Calculated properties

K6Fe2O5 (Cm) by r2SCAN → calculated minimum direct energy gap 1.999 eV
HgZn4S3Se2 (Imm2) by HSE06 → calculated minimum direct energy gap 2.034 eV
normal spinel Mg<sub>2</sub>O<sub>4</sub>Ti (Fd-3m, cubic) by PBEsol → calculated minimum direct energy gap 4.499 eV
monoclinic C<sub>2</sub>H<sub>12</sub>Ga<sub>2</sub>N<sub>2</sub> (P2<sub>1</sub>/c, monoclinic), at 2 GPa by vdW-DF-cx → calculated minimum direct energy gap 4.850 eV
Hf4ZrSe10, sheet by GW (G0W0 from PBEsol) → calculated minimum direct energy gap 2.410 eV
Zn4O3S (I-42m), +1.6% uniaxial strain along [110] by B3LYP → calculated minimum direct energy gap 2.615 eV
tetragonal Cd<sub>2</sub>HgMgS<sub>4</sub> (I-42m, tetragonal), +1.6% uniaxial strain along [100], other dimensions held by PBE0-1/3 → calculated minimum direct energy gap 3.329 eV, optical transition energy (median) 8.149 eV
hexagonal CrSi<sub>2</sub>, -0.75% biaxial strain in the (0001) plane by HSE06 → calculated minimum direct energy gap 1.684 eV, elastic strain energy 2.158 meV atom⁻¹, ⟨σ<sub>∥</sub>⟩ (tension positive) -3.852 GPa [experiment: unstrained CrSi2 (P6222): smallest direct gap 0.67 eV (optical absorption)]
rhombohedral In<sub>6</sub>O<sub>12</sub>W (R-3, rhombohedral), +0.8% biaxial strain in the (10-10) plane by DD-RSH-CAM → calculated minimum direct energy gap 4.461 eV
trigonal BaNbO<sub>6</sub>Sb (P312, trigonal) by HLE17 → calculated minimum direct energy gap 2.826 eV
trigonal K<sub>2</sub>O<sub>7</sub>PbSi<sub>2</sub>Sr (P3, trigonal) by PBEsol → calculated minimum direct energy gap 3.418 eV
Hg3Zn3Se5Te (P3m1) by TASK → calculated minimum direct energy gap 0.750 eV
6H-Ba<sub>4</sub>O<sub>9</sub>Ta<sub>2</sub> (P6<sub>3</sub>/m, hexagonal) by LC-ωPBE → calculated minimum direct energy gap 11.06 eV
orthorhombic AlB<sub>3</sub>NP<sub>3</sub> (Amm2, orthorhombic) by LDA → calculated minimum direct energy gap 0.331 eV
monoclinic S<sub>2</sub>Se<sub>3</sub>Sn<sub>3</sub>Te (Cm, monoclinic) by HSE06+D3(BJ) → calculated minimum direct energy gap 1.454 eV
orthorhombic Bi2Se3 (Pnma), +0.75% uniaxial strain along [010] by HSE06 → calculated minimum direct energy gap 1.497 eV [experiment: unstrained Bi2Se3 (tetradymite, R-3m): band gap 0.27 eV (298 K)]